| Compound | Symmetry | Theory | G [GPa] | Young's modulus [GPa] |
|---|---|---|---|---|
| monoclinic bismuth titanate | - | r2SCAN | 53 | 132 |
| tetragonal GeZr2 | I4/mcm | PBEsol | 88 | 215 |
| monoclinic AsCdCs4CuSn | P21/m | r2SCAN | 4.6 | 12.3 |
| hexagonal B4IrW | P-6m2 | r2SCAN | 192 | 479 |
| Ca8Pd7Ag | Pm-3m | PBEsol | 24 | 63 |
| hexagonal InPSeSi | P63mc | r2SCAN+rVV10 | 20 | 51 |
| Al4Si3N8 | P3m1 | r2SCAN | 121 | 299 |
| orthorhombic cesium tetrachloromercurate (Cs2HgCl4) | P21212 | r2SCAN+rVV10 | 6 | 14 |
| monoclinic S6Sn5 | C2/m | r2SCAN+rVV10 | 22 | 56 |
| cubic Mg3NSn | Pm-3m | r2SCAN | 34 | 89 |
| orthorhombic AgSbSe2Sn2Te2 | Cmmm | r2SCAN+rVV10 | 25 | 65 |
| Ta2NiAl3 | R-3m | r2SCAN | 133 | 321 |
| rhombohedral Al3Ga2I9Se | R-3 | r2SCAN | 2 | 7 |
| orthorhombic RhSeSi | Pbca | r2SCAN+rVV10 | 84 | 211 |
| ZnGaAsS | Pmm2 | r2SCAN | 40 | 100 |
| Na2Sb5O12 | R3 | r2SCAN | 34 | 90 |
| tetragonal Al3Co2 | I4/mmm | r2SCAN | 101 | 250 |
| monoclinic HgSb8Zn3 | P21 | r2SCAN+rVV10 | 22 | 58 |
| monoclinic Br2Cl2MgNaRb | P21/c | r2SCAN | 12 | 31 |
| MoSi2-type Al2Os | - | r2SCAN | 157 | 376 |
| tetragonal Be2Se4Si | I-42m | r2SCAN | 41 | 99 |
| rhombohedral BaCo2O8Sb2 | R-3 | r2SCAN+U | 30 | 75 |
| rhombohedral C5Nb2TiW2 | R-3m | r2SCAN | 207 | 515 |
| rhombohedral Cu5Ge5Li16Te3 | R3m | r2SCAN | 30 | 73 |